DFT results

Crystal; Theory; Remark; Calculated Eg of the dielectric [eV]
amorphous Ta0.7Dy0.3O2.2 on 4H-SiC; dielectric-dependent PBE0; "a learned potential made the glass; 4f levels left out"; 5.837